{"compound": "freestanding HfO2 membrane with (111) faces and 5 cation layers, derived from the polar oIII polymorph (Pca2_1)", "system": "polar axis c, with 1 × (F⁻ added on the positive face and H⁺ added on the negative face) per 45 Å² cell", "method": "LDA on r2SCAN+rVV10 geometries", "remark": "not checked against measurements", "surface energy (mean of both faces, relative to the crystal and free HF at 0 K) [J/m2]": 1.1, "energy relative to the bulk monoclinic (P21/c) phase and free HF at 0 K [meV per cation]": 358.2, "energy of the crystal that it was cut from relative to the bulk monoclinic (P21/c) phase [meV per cation]": 48.6, "energy change from the bare film (per pair of charges put on the faces, taking up HF, negative if favorable) [eV]": -3.165}
{"compound": "a free-standing (001) film of 4 cation layers cut from monoclinic (P21/c) Hf0.5Zr0.5O2", "system": "Hf and Zr in alternate planes, bare", "method": "PBEsol on r2SCAN+rVV10 geometries", "remark": "not checked against measurements", "surface energy (mean of both faces) [J/m2]": 1.6, "energy relative to the bulk monoclinic (P21/c) phase [meV per cation]": 662.7, "energy of the crystal that it was cut from relative to the bulk monoclinic (P21/c) phase [meV per cation]": 0.1, "magnitude of the difference between its faces' vacuum levels [eV]": 0.05}